DFT results

La2GaTe (space group P4/mmm) | r2SCAN+rVV10 | density of states at the Fermi level 0.75 per eV per atom
AlFe2Mn (space group P4/mmm) | r2SCAN meta-GGA | density of states at the Fermi level 0.59 per eV per atom
CoNi2Ti3 (space group P-3m1) | r2SCAN meta-GGA | density of states at the Fermi level 1.01 per eV per atom
NbTe4Zr (space group P2/m) | r2SCAN+rVV10 | density of states at the Fermi level 0.54 per eV per atom
La2CuGeN (space group P21/m) | r2SCAN meta-GGA | density of states at the Fermi level 0.34 per eV per atom
Mn2Se2Te (space group Immm) | r2SCAN meta-GGA | density of states at the Fermi level 0.39 per eV per atom
AlAu6Cu (space group I4/mmm) | r2SCAN meta-GGA | density of states at the Fermi level 0.23 per eV per atom
LaTiRh2Al (space group I-4m2) | r2SCAN meta-GGA | density of states at the Fermi level 0.88 per eV per atom
AgAuTe (space group C2/m) | r2SCAN+rVV10 | density of states at the Fermi level 0.11 per eV per atom
AuCuSb2 (space group Amm2) | r2SCAN meta-GGA | density of states at the Fermi level 0.29 per eV per atom
TiFeCoNi (space group Pmmm) | r2SCAN meta-GGA | density of states at the Fermi level 0.52 per eV per atom
Ag2CaSn3 (space group Immm) | r2SCAN meta-GGA | density of states at the Fermi level 0.39 per eV per atom
BiCMgSc2 (space group P4/mmm) | r2SCAN meta-GGA | density of states at the Fermi level 0.37 per eV per atom
Cs3Re2SF10 (space group I4/mmm) | r2SCAN meta-GGA | density of states at the Fermi level 0.62 per eV per atom
Mn4ScSi2 (space group Cmmm) | r2SCAN meta-GGA | density of states at the Fermi level 0.35 per eV per atom
B2Pd5 (space group C2/c) | r2SCAN meta-GGA | density of states at the Fermi level 0.31 per eV per atom